With r2SCAN, we obtain for La12Ga5Al in Immm a site moments (Al) of -0.05 μB. With r2SCAN, we obtain for Ag3IrF6 in P21/c a gap slope with pressure of 6.2 meV/GPa, a calculated gap slope with log volume of -0.31 eV, a calculated least direct gap slope with log volume of -0.31 eV and a hydrostatic bulk modulus of 49.0 GPa. With r2SCAN+rVV10, we obtain for Y6Sn2BiSe3 in C2/m a nearest neighbours (Y–Se) of 2.95 Å, a nearest neighbours (Y–Sn) of 2.99 Å and a nearest neighbours (Y–Bi) of 3.06 Å. With r2SCAN, we obtain for Sr3Ga3Al2 in Cmcm a colour CIELAB (L*) of 79, a colour CIELAB (a*) of 1, a colour CIELAB (b*) of -3 and a colour CIELAB (C*) of 4. With r2SCAN, we obtain for SrCa2GeO in P4/mmm an electrons per atom (filled shells, Ge 4s) of 1.7, a band centre from the Fermi level (filled shells, Ge 4s) of -7.85 eV, an electrons per atom (filled shells, Ge 4p) of 4.4, a band centre from the Fermi level (filled shells, Ge 4p) of -1.65 eV, an electrons per atom (filled shells, O 2p) of 5.4 and a band centre from the Fermi level (filled shells, O 2p) of -5.17 eV. Calculations on CoSn2 in Cmce with r2SCAN yield a states at Fermi level with spin-orbit coupling of 0.34 per eV per atom. With r2SCAN, we obtain for La6Mg22Al in Fm-3m a plasma frequency of 2.02 eV, a rms Fermi velocity of 2.24 ×10⁵ m/s and a resistivity times mean free path of 31.2 ×10⁻¹⁶ Ω m². With r2SCAN, we obtain for RhAgZn6 in Pmm2 a width of hyperbolic range of 0.00 eV and a mean interband ε2 from 800 to 2500 nm of 35.